KCu₂VSe₄ (space group Ama2)
functional: HSE
computed minimum vertical gap between the valence and conduction bands: 1.79 eV

Ag2Te (space group R3)
functional: GGA-PBE
density: 3.77 g/cm3
energy relative to competing phases: 112 meV per atom
cohesive energy: 2.43 eV per atom
observed: Ag2Te (P21/c): density 8.35 g/cm³, cohesive energy 2.82 eV per atom (heats of formation)

Mn₂FeMoO₆ (space group R3)
functional: r²SCAN
volume per atom: 10.8 Å³ per atom

LuZrCl₇ (space group P2₁/m)
functional: GGA-PBE
ΔH_f: -2.01 eV per atom

CsCaI₃ (space group Pm3̄m)
functional: r²SCAN+rVV10
volume per atom: 45.6 Å³ per atom

Li₃Mn₅N₈ (space group R3̄m)
functional: r²SCAN
volume per atom: 8.5 Å³ per atom

C15b YMgNi₄
functional: r²SCAN
density: 6.91 g/cm3
energy relative to competing phases: -41 meV per atom
cohesive energy: 4.41 eV per atom
D(E_F): 0.60 per eV per atom

Mg3SiTe (space group P4/nmm)
functional: HSE
computed energy gap: 1.31 eV

Sr2ZrCl8 (space group C2/c)
functional: r²SCAN+rVV10
density: 3.05 g/cm3
cohesive energy: 4.39 eV per atom

V₂O(PO₄) (space group I4₁/amd)
functional: r²SCAN+U
ΔH_f: -2.52 eV per atom

IrCu3Al6 (space group P3m1)
functional: r²SCAN
bulk modulus: 130 GPa

Nb₂In₂Pb₁₃S₃ (space group P6̄m2)
functional: r²SCAN
ΔH_f: -0.31 eV per atom